First-principles data

Task: estimate the DFT-r2SCAN result for V6CrAl (Pm-3).
Answer: small-sphere absorption in water over the 400–700 nm range 11 μm²/μm³ and small-sphere absorption in water over the 700–1350 nm range 3.1 μm²/μm³

Q: What does r2SCAN+rVV10 give for monoclinic Ag5GeTe6 (C2/m)?
A: The Ag–Te nearest-neighbor distance is 2.81 Å and the Ge–Te nearest-neighbor distance is 2.87 Å.

Q: What does r2SCAN+rVV10 give for monoclinic C8H7BrClNO (P21/c)?
A: The mean Bader atomic volume of carbon is 9.8 Å^3, the mean Bader atomic volume of hydrogen is 5.6 Å^3, the mean Bader atomic volume of oxygen is 16.4 Å^3, the mean Bader atomic volume of nitrogen is 13.4 Å^3, the mean Bader atomic volume of bromine is 36.4 Å^3 and the mean Bader atomic volume of chlorine is 29.6 Å^3.

Q: What does r2SCAN+U give for monoclinic ZnMnF5 (P21/c)?
A: The computed min. direct gap is 2.11 eV.